{"compound": "low-density a-InGaZnO4 (ρ = 5.24 g/cm³)", "system": "Zn atom (bonded to 4 O at 1.94 to 2.00 Å), quenched structure 7, no defects", "method": "r²SCAN with semicore states", "remark": "such values missed their lab check; a learned potential made the glass", "quadrupole coupling C_Q of ⁶⁷Zn [MHz]": -10.5}
{"compound": "a-In-Zn-O (cation ratio In:Zn = 1:5)", "system": "Zn atom (bonded to 4 O; 2.42 Å from the defect) at interstitial H (charge -1; as H on metal; nearest metals Zn at 1.6 Å, Zn at 1.9 Å, Zn at 2.4 Å, Zn at 2.4 Å and Zn at 2.9 Å)", "method": "LAK on r²SCAN geometries", "remark": "such values missed their lab check; a learned potential made the glass; usually not the lowest form at this charge", "quadrupole coupling C_Q of ⁶⁷Zn [MHz]": -16.6}